First-principles data

Compound  Case  Method  Remark  ω$_{harm}$ [cm⁻¹]
OH-terminated α-cristobalite SiO$_2$(101) with 4.9 single Si-OH groups per nm²  band of the bend of NH bonded to N and Ru (the lower in wavenumber of 2 such; one mode per cell) at the reacting site after the step O-Ru(EtCp)* + N2H4 → O-Ru(NHNH2)* + EtCpH (earlier: Ru(EtCp)(dmpd) binds at O-H and loses dmpd as Hdmpd; dmpd = 2,4-dimethylpentadienyl), A$_{cell}$ = 1.6 nm²  GGA-PBEsol  such values missed their lab check in r2SCAN+rVV10; the product may have lower forms  769